Computed values

HfNb$_{2}$P [Cmcm, No. 63], substitutional zirconium on the hafnium site (ZrHf), 1-in-6 replacement by GGA-PBEsol → density of states within about 0.4 eV of the Fermi level 0.522 states/eV per atom
FeCo2Ni2 [R3m], (11-20) surface, 7.4 Å film by vdW-DF2 → calculated band gap 0.00 eV
Sr2Pt2Al3 [C2/m], (001) surface, 12.9 Å film by HSE → work function 3.23 eV
Hf$_{2}$NbSi$_{8}$Ti [C222, No. 21], neutral niobium-on-hafnium antisite defect (NbHf), pure-element reservoirs, 36-atom supercell by GGA-PBEsol → formation energy -0.16 eV
SnS [P4/nmm], (001) surface, 23.0 Å film by GGA-PBEsol → calculated smallest direct gap 0.566 eV; vs experimental value: bulk SnS (orthorhombic, Pnma): smallest direct gap = 1.3 eV (approximate)
F$_{5}$LaMn [C2/c, No. 15], substitutional scandium on the lanthanum site (ScLa), 1-in-4 replacement by DD-PBE0 (remark: not the ground state) → calculated widest gap near the Fermi level 7.797 eV, calculated gap between filled and empty levels 7.797 eV, net spin moment of the cell 20 μB, largest spin moment on one atom 4.478 μB
FeGe [Pm$\bar{3}$m, No. 221] by GGA-PBEsol (remark: doubtful) → density of states within about 0.4 eV of the Fermi level 0.611 states/eV per atom
Pd3Au3Ga2 [P-62m], Zn substituting for Pd, 1 in 9 by r2SCAN+rVV10 (remark: doubtful) → substitution energy 0.68 eV
Br$_{2}$Cl$_{4}$Cs$_{2}$Sn(100) surface [I4/mmm, No. 139], thickness t = 11.3 Å by GGA-PBEsol → electron affinity 4.72 eV
Ba$_{4}$Ga(001) surface [I4/m, No. 87], thickness t = 12.5 Å by r²SCAN → surface energy 0.52 J/m²
SrMgAlSn2 [I-4m2], neutral Sn interstitial, 45-atom cell, from the pure elements by vdW-DF-C09 (remark: doubtful: it includes the strain energy of another functional's geometry) → formation energy 1.47 eV
GeIr$_{2}$Pb [Pmc2$_{1}$, No. 26] by GGA-PBEsol → density of states within about 0.4 eV of the Fermi level 0.576 states/eV per atom
Y3Zn2Al7 [R-3m], neutral Zn-on-Al antisite (6-fold site), 48-atom cell, from the pure elements by PET-OMAD-S (machine-learned potential) → formation energy 0.01 eV
B$_{12}$Hf(001) surface [Fm$\bar{3}$m, No. 225], thickness t = 11.0 Å by GGA-PBEsol → density of states within about 0.2 eV of the Fermi level 0.158 states/eV per atom
Cd$_{4}$MnS$_{4}$Se(100) surface [I$\bar{4}$, No. 82], thickness t = 4.6 Å by HSE → magnetic moment 0.50 μB per atom
W3Mo2 [R-3m] by r2SCAN+rVV10 → density of states within about 0.2 eV of the Fermi level 0.436 states/eV per atom